First-principles data

Crystal & Functional & Remark & ZPE-uncorrected reaction energy (electronic energies only) [eV] & Reaction Gibbs energy at 200 °C with all gaseous species at partial pressures of 1 bar [eV] & Reaction Gibbs energy at 300 °C with all gaseous species at partial pressures of 1 bar [eV] & Reaction Gibbs energy at 400 °C with all gaseous species at partial pressures of 1 bar [eV] \\
\hline
reaction Mo((CH3)3CN)2(N(CH3)2)2(g) + 9 CH3CH2OH(g) → Mo(s) + 9 CH3CHO(g) + 2 N2(g) + 12 CH4(g) & r2SCAN+rVV10//rev-vdW-DF2 & this method missed its lab check, putting depositions too far uphill & 1.24 & -9.46 & -11.34 & -13.21 \\
the reaction RuO4(g) + 4 HCHO(g) → Ru(s) + 4 CO2(g) + 4 H2(g) & optB88-vdW//rev-vdW-DF2 & this method missed its lab check, putting depositions too far uphill & -7.65 & -9.45 & -9.73 & -10.03 \\